Computed values

hydroxylated α-Al2O3(1-102), with 4.1 terminal OH and 4.1 bridging OH per nm², surface O atom (bonded to 2 H and Al; accepting an H bond from O, donating an H bond to O; 0.1 Å above the adsorbate-free surface's top heavy atom) beside reacted HCl (split into Cl (on Al) and H (on O)), coverage 0.82 per nm² | r2SCAN ΔSCF on r2SCAN+rVV10 geometries (remark: its lab check passed, but had no case like this; other products may be lower) | core-level O 1s binding energy (from the vacuum level of the adsorbate-free surface, calibrated to one measured line) 539.00 eV | core-level O 1s binding-energy shift (relative to the substrate's own line) 3.18 eV | initial-state part of the O 1s shift (relative to the substrate's own line) 1.96 eV | final-state (screening) part of the O 1s shift (relative to the substrate's own line) 1.22 eV
(-111)-oriented monoclinic HfO<sub>2</sub> after surface hydroxylation (2.3 × 10¹⁴ terminal and 2.3 × 10¹⁴ bridging OH groups/cm²), O atom (in C7H12NOZr; bonded to H and Zr, and to Hf of the surface) of the adsorbed product of the step O-Zr(C5H5)(NMe2)2* + H2O → O-Zr(C5H5)(NMe2)(OH)* + HNMe2 (earlier: ZrCp(NMe2)3 binds at O-H and loses NMe2 as HNMe2), adsorbed at an areal density of 0.76/nm² | r2SCAN ΔSCF on r2SCAN+rVV10 geometries (remark: its lab check passed, but had no case like this; the product may have lower forms) | core-level O 1s binding energy (from the vacuum level of the adsorbate-free surface, calibrated to one measured line) 537.18 eV | core-level O 1s binding-energy shift (relative to the substrate's own line) 1.98 eV | initial-state part of the O 1s shift (relative to the substrate's own line) 1.00 eV | final-state (screening) part of the O 1s shift (relative to the substrate's own line) 0.98 eV
(101) surface of α-cristobalite SiO<sub>2</sub> with a single-silanol density of 4.9 nm⁻², O atom (in C3H9O5Si; bonded to C and Si; accepting an H bond from O; one of 2 alike) of the adsorbed product of the step O-SiMe(OMe)2* + O3 → O-Si(OMe)2(OOOMe)* (earlier: SiMe(OMe)3 binds at O-H and loses OMe as MeOH), adsorbed at an areal density of 0.61/nm² | PBEsol ΔSCF on r2SCAN+rVV10 geometries (remark: its lab check passed, but had no case like this; the product may have lower forms) | core-level O 1s binding energy (from the vacuum level of the adsorbate-free surface, calibrated to one measured line) 538.61 eV | core-level O 1s binding-energy shift (relative to the substrate's own line) 0.67 eV